[PBEsol] GaInSe3 quintuple layer of α-In2Se3 type (Se-In-Se-Ga-Se from the top), the polar form is the one with its fourfold metal below, in the reversed form with its fourfold metal above, on the polar form's lattice (remark: not checked against measurements): energy relative to the polar form = 352.50 meV per 5-atom cell, electrostatic potential step (vacuum above minus below) = 1.062 V
[LDA] monolayer Al2SSe2 in the α-In2Se3 structure with atomic sequence S–Al–Se–Al–Se from bottom to top, the polar form is the one with its fourfold metal below, in a form with sixfold metals and the middle anion off-centre, on its own relaxed lattice (remark: not checked against measurements): energy relative to the polar form = -34.08 meV per 5-atom cell
[PBEsol] α-In2Se3-type Al2SeTe2 monolayer ordered Te-Al-Se-Al-Te upward, in a form with sixfold metals and the middle anion centred (AbCaB), on the polar form's lattice (remark: not checked against measurements; the gap closes away from the polar form, so it's sensitive to the k-mesh): energy relative to the polar form = 419.85 meV per 5-atom cell
[LDA] AlGaSe3 quintuple layer of α-In2Se3 type (Se-Ga-Se-Al-Se from the top), the polar form is the one with its fourfold metal below, in a form with sixfold metals and the middle anion centred (AbCaB), on its own relaxed lattice (remark: not checked against measurements): energy relative to the polar form = -18.30 meV per 5-atom cell